Simulation summary

Li4Hf16Pd17Sn17 (I-4), element: Sn | PBEsol, harmonic | PBEsol rms displacement of Sn along one axis at 298 K 0.070 Å
Ta3Nb3BeSn2 (P-62m, hexagonal), element: Sn | PBEsol, harmonic | PBEsol rms displacement of Sn along one axis at 298 K 0.067 Å
Nb2Sn (Pnma, orthorhombic), element: Sn | PBEsol, harmonic | PBEsol rms displacement of Sn along one axis at 298 K 0.066 Å
RhPtSn (Pnma, orthorhombic), element: Sn | PBEsol, harmonic | PBEsol rms displacement of Sn along one axis at 298 K 0.081 Å
Hf2CoCuSn2 (I-42d, tetragonal), element: Sn | PBEsol, harmonic | PBEsol rms displacement of Sn along one axis at 298 K 0.065 Å